First-principles data

Task: estimate the r²SCAN result for the (101̄0) surface plane of La₃IrNi₂Zn₃ (#189) (6.2 Å film).
Answer: density of states within about 0.2 eV of the Fermi level 0.691 states/eV per atom